Computed values

aqueous half-reaction [VO2Cl2]⁻ + H2O + H⁺ + e⁻ ⇌ [VOCl2(OH)(H2O)]⁻; LC-ωPBE-D3(BJ)/SMD//B3LYP-D4 with no outer waters (remark: the same calculation in ωB97M-V/SMD missed its lab check; the method's mean absolute error on like measurements is 0.44 V); standard reduction potential vs. SHE: 0.79 V